First-principles data

Calculations on a C atom (in C8H21HfO4; bonded to 3 H and C; C-C 1.52 Å; one of 2 alike) of reacted Hf(OEt)4 (turned into C8H21HfO4 (with H from the slab, on O)) on SiO2(101) (α-cristobalite, single SiOH: 4.9 nm⁻²) (at a coverage of 0.61/nm²) with HSE06 ΔSCF on r2SCAN+rVV10 geometries (remark: not checked against measurements; other products may be lower) yield a core-level C 1s binding-energy shift (relative to C bonded to 3 H and C in gaseous Hf(OEt)4) of -0.63 eV.